Simulation summary

- hydroxylated α-cristobalite SiO2(101) (4.9 OH/nm², single silanols), etch step (*NH)2(*O)SiF + H(g) → (*NH)2SiHF + *O• (H• breaking the Si-O back bond, from the Si side; NH in place of two of the site's O neighbours), 1.63 nm² surface cell: HSE06-D3(BJ)//r2SCAN+rVV10 with a CCSD(T) cluster correction (remark: not checked against measurements) adsorption energy E_ads before reaction (negative = exothermic) -0.04 eV, energy of the product state with respect to the non-interacting reactants 2.29 eV
- additional F atom in a-Ta4N, one simulated sample, most stable site, local environment of Ta at 2.06, 2.16 and 2.19 Å, neglecting zero-point motion: RPBE on rescaled r2SCAN geometries (remark: not checked against measurements; a most stable site has a host atom moved to another place, and a lower one may have been missed; a learned potential made the glass) incorporation energy per atom at the most stable site (F2 gas reference) -2.40 eV
- reaction Ru(C2H5)Cp(CO)2* → RuCp(CO)2* + C2H5* on Ru(10-11): harmonic transition-state theory on r2SCAN+rVV10//rev-vdW-DF2 (remark: the same calculation in rev-vdW-DF2 missed its lab check on barriers) log10 of the forward rate coefficient in s⁻¹ at 200 °C 3.0, log10 of the forward rate coefficient in s⁻¹ at 300 °C 5.0, log10 of the forward rate coefficient in s⁻¹ at 400 °C 6.4, log10 kb (s⁻¹ per site, unit coverages) at 300 °C -8.1
- gaseous LuF3, name: lutetium trifluoride: binary-encounter-Bethe (BEB) theory on G0W0 levels//ωB97X-D3(BJ) (remark: not checked against measurements) total electron impact ionisation cross-section at 200 eV 7.26 Å², total electron impact ionisation cross-section at 500 eV 5.27 Å², total electron impact ionisation cross-section at 1000 eV 3.62 Å²
- the reaction C2H6* → 2 CH3* on Si-terminated Mo5Si3(110): RPBE//rev-vdW-DF2 (remark: the reactant is unbound in this method, so this means little) forward barrier Ea,fwd, referenced to the adsorbed reactant 2.50 eV
- cubic Sc2O3 (Ia-3), Zr migration by the interstitial mechanism, path: the lowest for long-range travel, charge +4: PBEsol (remark: not checked against measurements) E_mig 2.53 eV, ΔVm (> 0 if the migration barrier rises under compression) 8.1 Å^3, minimum ∂Em/∂ε_biax over orientations, (001) plane, tensile strain positive -183 meV/%, dE_m/dε for in-plane biaxial strain, (001) plane (ε > 0 in tension, max. over orientations) -49 meV/%, smallest signed change in migration barrier per unit tensile strain over all orientations, uniaxial stress along [110] -84 meV/%, upper limit over orientations of the slope of hopping barrier versus tensile strain, uniaxial loading along [110] 3 meV/%
- amorphous oxide with a metal composition of In:Ga:Zn = 3:2:1, O atom (neighbours In at 2.09 Å (which has 5 O), In at 2.09 Å (5 O), Zn at 2.17 Å (5 O), In at 2.39 Å (7 O)), pristine, quenched model 6, 1 eV broadening, energies calibrated against the measured ZnO peak: r2SCAN with half a core hole (remark: such values missed their lab check; a learned potential made the glass) O K-edge absorption onset at a cross section of 0.25 Mb 531.39 eV, E_centroid (O K-edge XAS, 528–548 eV) 538.56 eV, O K-edge NEXAFS peak position (1st of 5) 533.1 eV, E_peak (O K-edge XAS, 2nd of 5 peaks) 535.6 eV, energy position of peak 3 of 5 in the O K-edge absorption spectrum 539.7 eV, position of the 4th of 5 absorption peaks at the O K edge 541.8 eV
- interstitial H near the GeO2/Ge(001) interface, amorphous GeO2 layer, 0.3 Å away from interface 2, bonded to 1 oxygen when the charge is +1 and to 1 germanium when it is -1: r2SCAN (remark: one site in one model; one charge is only metastable; its rebonding leaves an atom further out short of a bond; the same calculation in HSE06 missed its lab check) Fermi energy relative to the Ge VBM at which charge states +1 and 0 are equally stable 1.24 eV, Fermi energy relative to the Ge VBM at which charge states +1 and -1 are equally stable 0.70 eV
- alpha-Al2O3 (R-3c), Ca on Al's site next to interstitial H, charge +2, spin 1, about C1 symmetry, nucleus: O with 4 Al at 1.88 to 2.12 Å and 1 O at 2.14 Å, 7.11 Å from the atom with the most spin: r2SCAN on HSE06 geometries (remark: in a test radical the isotropic part was over 25% off the all-electron value) isotropic hyperfine interaction with the oxygen-17 nucleus -36.6 MHz, axial component of the ¹⁷O hyperfine tensor, (A∥ − A_iso)/2 -34.6 MHz
- ZB GaAs, (Mg(Ga)–S(As)) defect complex, charge 0, atom: Mg with 1 S at 2.49 Å and 3 As at 2.55 Å, part of the defect: r2SCAN ΔSCF (remark: such values missed their lab check, which had only other elements; one k-point can split like atoms by about 0.3 eV; the frozen core may make Mg's shifts 10 to 20% too large) Mg 2p core-level shift with respect to Mg_Ga in the -1 charge state 0.79 eV, initial-state component of the Mg 2p XPS chemical shift, referenced to magnesium substituting for gallium in the -1 charge state 0.69 eV, final-state contribution to the Mg 2p core-level shift relative to Mg on the Ga site in charge state -1 0.10 eV
- ZrSSe (S-Zr-Se upward) stacked on GaSe in the AbbA CbA configuration, stacking sequence read from the bottom up, capital letters denote anions, lattice-matched by strain: rev-vdW-DF2 with spin-orbit coupling (remark: not checked against measurements) highest valence-band energy minus the top-side vacuum energy, at 0.14 of the way from the Γ point to the K point -5.974 eV, layer-resolved VBM weight (layer 1, numbered bottom to top) 83 %, layer-resolved VBM weight (layer 2, numbered bottom to top) 17 %, conduction band minimum at M relative to the top vacuum level -5.373 eV, layer 1 character of the conduction-band minimum (bottom layer = 1) 2 %, layer 2 character of the conduction-band minimum (bottom layer = 1) 98 %
- the gas-phase protolysis Sn(CH3)3I + HI → Sn(CH3)2I2 + CH4: transition-state theory with Eckart tunneling on ωB97M-V//ωB97X-D3(BJ) (remark: this method missed its lab check on rates) log₁₀[k∞(100 °C)/(cm³ molec⁻¹ s⁻¹)] -25.9, log₁₀[k∞(200 °C)/(cm³ molec⁻¹ s⁻¹)] -23.4, log₁₀[k∞(300 °C)/(cm³ molec⁻¹ s⁻¹)] -21.7, log₁₀[k∞(400 °C)/(cm³ molec⁻¹ s⁻¹)] -20.5
- near-interface V_O at the 4H-SiC(11-20)/SiO2 interface, 5.0 Å into the amorphous SiO2 from interface 1, total charge 0, reaction: Si-Si + H2 → Si-H + H-Si: HSE06 (remark: one path at one site in one model; not checked against measurements) initial-state energy relative to the isolated neutral site and gas-phase H2 0.18 eV, ΔETS vs. neutral site + H2(g) 2.10 eV, EFS relative to neutral site + H2(g) -0.95 eV
- fluorinated bixbyite In2O3(111), with 3.4 bridging F per nm², etch step *InF2 + *O + HF(g) + H2O(g) → *InF2-F + *O-H + H2O(g) (HF splitting its H-F bond over InF2 and O, with H2O as the proton's relay), 1.78 nm² cell: HSE06-D3(BJ)//r2SCAN+rVV10 computed E_gap (thin slab, incl. surface states, before reaction) 2.70 eV, HOMO level of the slab before the etch step (E_vac = 0) -7.98 eV, E_LUMO − E_vac of the slab before reaction -5.27 eV, computed gap between the highest occupied and lowest unoccupied levels of the thin slab, surface states included, after the step and loss of any gaseous product 2.72 eV, E_HOMO of the reacted slab (E_vac = 0, any gas product removed) -8.17 eV, E_LUMO of the reacted slab (E_vac = 0, any gas product removed) -5.45 eV
- amorphous oxide with a metal composition of In:Ga:Zn = 5:1:6, O atom (bonded to 1 In and 2 Zn; 2.85 Å from the defect) at an O vacancy holding one H (charge +1; as H on metal; the missing O was bonded to 3 In and 1 Ga; nearest metals Ga at 1.7 Å, In at 2.4 Å, In at 2.4 Å, In at 2.8 Å and Zn at 3.5 Å): r2SCAN (remark: not checked against measurements; a learned potential made the glass; without the cell's charged background, about 0.2 eV higher per unit of positive charge; with the core hole its sign may differ) initial-state oxygen 1s core-electron binding energy minus its mean value in the film without defects -0.46 eV, initial-state oxygen 1s core-electron binding energy minus that of the same atom without the defect 0.07 eV
- amorphous indium gallium oxide with an atomic In:Ga ratio of 1:2, O atom (bonded to 2 Ga; 3.53 Å from the defect) at an O vacancy holding one H (charge +1; as H on metal; the missing O was bonded to 2 In and 1 Ga; nearest metals Ga at 1.7 Å, In at 2.1 Å, In at 2.3 Å, Ga at 3.4 Å and Ga at 3.5 Å): LAK on r2SCAN geometries (remark: such values missed their lab check; a learned potential made the glass; the sign means little, as η is near 1) oxygen-17 quadrupolar coupling C_Q -4.75 MHz